First-principles data

Q: What does r2SCAN meta-GGA give for Nb2AsSe (P-6m2) (spin-orbit: if heavy)?
A: The 300 K resistivity of 8-nm-wide square nanowires from r2SCAN, corrected for spin-orbit interaction where applicable is 21.6 micro-ohm cm.

Q: What does r²SCAN+U+rVV10 give for Cu(BF4)F (Pnma)?
A: The theoretical density is 3.54 g/cm3 and the signed distance to the hull of all other phases (positive above) is -37 meV/atom.

Task: estimate the r2SCAN meta-GGA result for AgOsMg2 (Fm-3m).
Answer: net magnetization 0.00 μ_B/atom

Q: What does r2SCAN meta-GGA give for La2Ir2O7 (Fd-3m)?
A: The formation energy is -2.21 eV/atom.

Task: estimate the r2SCAN meta-GGA result for Fe2Ge3 (P-4c2).
Answer: net magnetization 0.00 μ_B/atom

Q: What does HSE06 hybrid DFT give for Sn3Zn2O8 (P6_3mc)?
A: The calculated minimum direct band gap is 3.36 eV, the theoretical density is 6.46 g/cm3 and the signed distance to the hull of all other phases (positive above) is 80 meV/atom.

Task: estimate the r2SCAN meta-GGA result for ordered Ba1.5Sr0.5ScTaO6(100) (Pn-3m).
Answer: specific surface energy 1.23 J m-2

Q: What does r2SCAN meta-GGA give for Tc3ReSc2(0001) (P6_3/mmc)?
A: The specific surface energy is 2.53 J m-2.

Q: What does r2SCAN meta-GGA give for Sn3As2 (R-3m)?
A: The transport spin polarization (negative if minority spins dominate) is 0.00 %, the lowest plasma frequency ωp along any direction is 4.85 eV, the ħω_p (largest principal component) is 5.76 eV, the resistivity × mean free path (ρλ) is 19.1 10⁻¹⁶ Ω m², the (ρλ)_min (best transport axis) is 15.7 10⁻¹⁶ Ω m² and the ρ × λ (worst-case axis) is 21.4 10⁻¹⁶ Ω m².

Task: estimate the r²SCAN+U result for NiMn4O5 (I4/m).
Answer: calculated band gap Eg 2.14 eV

Task: estimate the Boltzmann equation in PET-MAD, on a structure that the potential relaxed and DFT didn't result for ordered Ga0.5Al0.5BO3 (R-3) (temperature: 300).
Answer: average κL at 300 K (MLIP, BTE) 18.18 W/(m·K), lattice thermal conductivity (LTC) along the highest-LTC direction, MLFF-based BTE, 300 K 18.33 W/(m·K), lattice thermal conductivity along the least conductive direction at 300 K (BTE, machine-learned potential) 17.87 W/(m·K), MLIP-based Boltzmann-transport lattice thermal conductivity anisotropy (highest/lowest direction) at 300 K 1.03, MLIP-BTE average κ_lat at 300 K with no isotope scattering 18.52 W/(m·K) and average phonon broadening relative to mode frequency at 300 K from the BTE with a machine-learning force field 0.90 %

Task: estimate the r²SCAN, with a core hole result for Al10Li9O19 (R3) (element: O).
Answer: site-averaged oxygen 1s XPS binding energy calculated with a core hole 533.43 eV and range of O 1s core-level binding energies across sites 0.83 eV

Q: What does r2SCAN meta-GGA give for Cu3BN (P-3m1)?
A: The formation energy is -0.50 eV/atom.

Task: estimate the r2SCAN meta-GGA result for β-silver(I) iodide (P6_3mc).
Answer: ε(0) 6.4
Experiment gives it a static permittivity of 7 (β, wurtzite).

Task: estimate the r2SCAN meta-GGA result for ordered Mg0.5Zn2.5Be2S5(110) (Cm).
Answer: specific surface energy 0.66 J m-2

Q: What does r²SCAN+rVV10 give for MgLi2Ge2Te4 (R-3m)?
A: The net magnetization is 0.00 μ_B/atom.